bare Cu(111), reaction Ru(PhEt)(Et-chd) → Ru(Et-chd)* + PhEt* (Ru(PhEt)(Et-chd) = (1-ethyl-1,4-cyclohexadiene)(ethylbenzene)ruthenium), 1.48 nm² cell, gas at 10 Pa by transition-state theory on optB88-vdW//r2SCAN+rVV10 (remark: r2SCAN+rVV10 missed its lab check on sticking probabilities; the saddle may be that of another motion) → Arrhenius activation energy of the reaction from the adsorbed state (250 °C) 0.77 eV, log10 of the rate constant of the reaction from the adsorbed state in s⁻¹ (250 °C) 5.3, log10 of the reverse rate constant in s⁻¹ (250 °C) 0.1, log10 of the forward rate per site in s⁻¹, ignoring the reverse reaction (250 °C) 1.9
a-HfO₂ (6.7 OH/nm²), reaction O-H* + HfCl4 → O-HfCl3* + HCl at a full inhibitor layer of FC6H4NH2 (bound by FC6H4NH2 + OH* → C6H5NF* + H2O; 3.3 per nm²), 10 Pa gas pressure, 1.19 nm² cell by transition-state theory on ωB97M-V//r2SCAN+rVV10 (remark: not checked against measurements; from a constrained structure, not a true saddle; one patch of a glass that a learned potential made; the top may be a constrained point on the way into the layer; with estimated vibrations) → Arrhenius activation energy of the reaction from the adsorbed state (250 °C) 0.45 eV, log10 of the rate constant of the reaction from the adsorbed state in s⁻¹ (250 °C) 9.5, log10 of the reaction probability per collision (250 °C) -0.9
clean TiN(100) surface, reaction [C2H5S]* + Mo(CO)6 → [C2H5S]Mo(CO)5* + CO at a full inhibitor layer of ethanethiol (bound by EtSH → C2H5S* + ½ H2; 5.0 per nm²), less one molecule per cell,, 10 Pa gas pressure, 1.78 nm² cell by transition-state theory on r2SCAN+rVV10 (remark: not checked against measurements; with estimated vibrations) → Arrhenius activation energy of the reaction from the adsorbed state (250 °C) 1.10 eV, log10 of the prefactor of the reaction from the adsorbed state in s⁻¹ (250 °C) 13.1, log10 of the rate constant of the reaction from the adsorbed state in s⁻¹ (250 °C) 2.5, log10 of the reaction probability per collision (250 °C) -9.4
(101) surface of α-cristobalite SiO₂ with 4.9 single Si-OH groups per nm², reaction Ru(tmm)(CO)3 → Ru(tmm)(CO)2* + CO (Ru(tmm)(CO)3 = tricarbonyl(trimethylenemethane)ruthenium), 10 Pa gas pressure, 1.63 nm² cell by transition-state theory on rev-vdW-DF2//r2SCAN+rVV10 (remark: this method missed its lab check on sticking probabilities; a lower path may exist) → Arrhenius activation energy of the reaction from the adsorbed state (250 °C) 1.66 eV, log10 of the rate constant of the reaction from the adsorbed state in s⁻¹ (250 °C) -3.2, log10 of the reverse rate constant in s⁻¹ (250 °C) 10.6, log10 of the reaction probability per collision (250 °C) -16.3
W(110), with half a layer of O in threefold hollows (2×1), reaction [C4H9S]* + MoCl5 → Cl* + [C4H9S]MoCl4* at a full inhibitor layer of butanethiol (bound by BuSH → C4H9S* + ½ H2; 5.3 per nm²), less one molecule per cell,, 1.70 nm² cell, gas at 10 Pa by transition-state theory on r2SCAN+rVV10 (remark: not checked against measurements; each molecule is taken to wait as the bound ion; from a constrained structure, not a true saddle; the adsorbed precursor is ionized, so this holds only at about one per cell; the reference layer relaxed to a lower form; the top may be a constrained point on the way into the layer; with estimated vibrations) → Arrhenius activation energy of the reaction from the adsorbed state (400 °C) 0.40 eV, log10 of the prefactor of the reaction from the adsorbed state in s⁻¹ (400 °C) 12.4, log10 of the rate constant of the reaction from the adsorbed state in s⁻¹ (400 °C) 9.4, log10 of the forward rate per site in s⁻¹, ignoring the reverse reaction (400 °C) 4.1
pristine Ru(0001), reaction [C4H9S]* + Hf(MeCp)2Me2 → Me* + [C4H9S]Hf(MeCp)2Me (Hf(MeCp)2Me2 = dimethylbis(methylcyclopentadienyl)hafnium) at a full inhibitor layer of butanethiol (bound by BuSH → C4H9S* + ½ H2; 5.7 per nm²), 10 Pa gas pressure, 1.57 nm² cell by transition-state theory on r2SCAN+rVV10 (remark: not checked against measurements; a structure isn't fully relaxed; an inhibitor lifts off the surface, over an unknown barrier; from a constrained structure, not a true saddle; with estimated vibrations) → Arrhenius activation energy of the reaction from the adsorbed state (250 °C) 3.59 eV, log10 of the prefactor of the reaction from the adsorbed state in s⁻¹ (250 °C) 11.2, log10 of the rate constant of the reaction from the adsorbed state in s⁻¹ (250 °C) -23.4, log10 of the reaction probability per collision (250 °C) -37.1